According to MACE-MPA-0 (machine-learned potential), Mn3Au4In (space group I4/mmm) (remark: not the ground state; without LO-TO splitting) has a highest optical phonon frequency at Γ of 188 1/cm.
At the MACE-MPA-0 (machine-learned potential) level, MoCo5PtAl (space group Amm2) shows a G_VRH of 86.73 GPa, a Young's modulus E in the Hill approximation of 228.8 GPa, a ν_VRH of 0.319, a longitudinal sound speed in the polycrystalline material of 5.601 km s⁻¹, a shear sound speed (polycrystalline) of 2.887 km s⁻¹ and a Debye temperature derived from elastic moduli of 417.8 K.